DFT results

Task: estimate the DFT-LDA result for fcc Cu.
Answer: density of states within about 0.2 eV of the Fermi level 0.276 states/eV per atom, mean Fermi velocity 11.57 10⁵ m/s, shear modulus (Hill average) 70.52 GPa, Young's modulus (Hill average) 189.4 GPa, elastic constant C11 248.5 GPa and elastic constant C12 176.7 GPa
When it is measured, the shear modulus is 48 GPa (bulk), the Young's modulus is 123 GPa (fcc), the C11 is 168.4 GPa (single crystal, 300 K, adiabatic) and the C12 is 121 GPa (single crystal, 300 K).

Task: estimate the DFT (PBE) result for Ti2InC in P63/mmc (+2% biaxial strain in the (0001) plane, other dimensions held).
Answer: density of states within about 0.2 eV of the Fermi level 0.313 states/eV per atom